| compound | case | method | remark | E − E(AbA BaC) [meV per unit cell] | interlayer spacing d (between the facing atomic planes) [Å] | electrostatic potential of the top vacuum region relative to the bottom one [mV] |
|---|---|---|---|---|---|---|
| antiparallel bilayer of CdI2-type ZnCl2 on H-MoTe2 with its upper layer shifted 1/6 of the cell's long diagonal from AbA AcB stacking | sites lettered from the bottom, anions in capitals, strained to a common lattice, AbA BaC is at 1/3 | r²SCAN+rVV10 | not checked against measurements | 34.33 | 3.742 | 97.7 |
| antiparallel bilayer of MgCl2 on H-MoTe2 with its upper layer shifted 1/6 of the cell's long diagonal from AbA AcB stacking | sites lettered from the bottom, anions in capitals, strained to a common lattice, AbA BaC is at 1/3 | r²SCAN+rVV10 | not checked against measurements | 31.64 | 3.771 | 110.2 |